Calculated properties

[r2SCAN+SOC] Ba3MgAg2 (P4/mmm), Cu substituting for Ag, 1 in 8: average DOS within approximately ±0.4 eV of the Fermi level = 0.865 states/eV per atom
[r2SCAN] Ag₂CaSn₂ (Fmmm, orthorhombic): average DOS within approximately ±0.4 eV of the Fermi level = 0.364 states/eV per atom
[PBEsol] Mg₄PtSi₂(112̄0) surface (R3̄m, rhombohedral), slab thickness = 8.8 Å: average DOS within approximately ±0.2 eV of the Fermi level = 0.448 states/eV per atom
[r2SCAN+SOC] AuPSr(112̄0) surface (P6̄m2, hexagonal), slab thickness = 8.6 Å (remark: doubtful: it includes the strain energy of another functional's geometry): surface energy γ = 0.87 J m⁻²